Sn3Si5C4Ge4 in P3m1, #156, neutral vacant Sn site (VSn) (next to 3 C), 48-atom cell by TPSS -> average DOS within approximately ±0.4 eV of the Fermi level 0.205 states/eV per atom
Cd3HgS3Se in P3m1, #156, neutral vacant Cd site (VCd) (site 1 of 3), 32-atom cell by DFT (PBEsol) (remark: doubtful) -> net spin magnetization integrated over the cell 0.498 Bohr magnetons, largest atomic spin magnetic moment 0.094 Bohr magnetons
Li4Zn4Sb3P in P-43m, #215 by PET-MAD-S 1.6 (machine-learned potential) -> enthalpy of formation -0.5 eV/atom
Ruddlesden-Popper Ba2ZrO4 in I4/mmm, #139, (001) surface, 20.2 Å film by vdW-DF-cx -> E_vac − E_VBM 3.3 eV
β-magnesium chloride in P-3m1, #164, ultrathin sheet, 1 layer by rev-vdW-DF2 -> E_vac − E_VBM 8.4 eV
Sc2Pt3Si2 in Pbam, (010) surface, 4.3 Å film by DFT (PBEsol) -> workfunction 3.9 eV
HfZrN2 in P-6m2, #187, C replacing N (CN), 12.5% C by DFT (PBE) -> lattice parameter a 3.184 Å, c-axis lattice parameter 5.479 Å, mean dopant-site bond length (CN = 6) 2.283 Å, change in cell volume per atom 0.950 %
ZnCdIn4S8 in F-43m by revTPSS -> hole effective mass (harmonic mean over directions) 0.953 m_0
GaAl3B2As5P in Cm, #8 by r2SCAN+rVV10 (remark: doubtful: it includes the strain energy of another functional's geometry) -> enthalpy of formation -0.2 eV/atom
MoSTe in Cm, #8, ultrathin sheet, 1 layer by HSE06@PBE (remark: doubtful) -> E_vac − E_VBM 5.0 eV
VNbN2 in P3m1, #156, (11-20) surface, 6.2 Å film by DFT (PBE) (remark: doubtful) -> average DOS within approximately ±0.2 eV of the Fermi level 0.393 states/eV per atom
AlB2-type yttrium diboride in P6/mmm, #191, neutral O interstitial (O_i), 24-atom cell, Y-rich by r2SCAN meta-GGA -> E_f -2.3 eV
W2SSe3 in P-6m2, #187, neutral vacant Se site (VSe) (site 1 of 3), 36-atom cell, from the pure elements by DFT-LDA (remark: doubtful: it includes the strain energy of another functional's geometry) -> E_f 3.2 eV
TiTaSi2 in P-6m2, #187, Al replacing Si (AlSi), 1 in 18 by DFT (PBEsol) -> substitution energy E_sub 0.4 eV
Zr2TaC2N in I4/mmm, #139, Ti replacing Zr (TiZr), 1 in 10 by r2SCAN meta-GGA -> substitution energy E_sub 0.2 eV
SnPtS2Se2 in P2/m, #10, ultrathin sheet, 2 layers by rev-vdW-DF2 -> average nearest-neighbor distance 2.490 Å, vertical distance between the top and bottom atoms 8.690 Å, average spacing between neighboring layers 5.547 Å